Calculations on trigonal NbMoHf (#156) with PBEsol+DMFT yield a largest long-lived d-shell local moment in the paramagnetic state of 0.094 Bohr magnetons, a maximum instantaneous local moment of a d shell of 1.751 Bohr magnetons and a quasiparticle mass enhancement 1/Z of 1.072.